formula; case; theory; remark; hydrostatic strain-induced shift in formation energy for charge state q = +1 at ΔV/V = -1.5%, with E_F at the valence band maximum [meV]; hydrostatic strain-induced shift in formation energy for charge state q = +1 at ΔV/V = +1.5%, with E_F at the valence band maximum [meV]; formation energy at -2% (001) biaxial strain relative to the unstrained crystal, charge state +1, Fermi level at the valence band maximum [meV]; formation energy at +2% (001) biaxial strain relative to the unstrained crystal, charge state +1, Fermi level at the valence band maximum [meV]; E_form(ε = -1%) − E_form(ε = 0), uniaxial σ ∥ [100], q = +1, E_F = E_V, lowest-energy orientation [meV]; E_form(ε = +1%) − E_form(ε = 0), uniaxial σ ∥ [100], q = +1, E_F = E_V, lowest-energy orientation [meV]
4H-SiC; Ti(i), lowest-energy configuration for each charge state; HSE06; not checked against measurements; 267; -258; 934; -705; 231; -127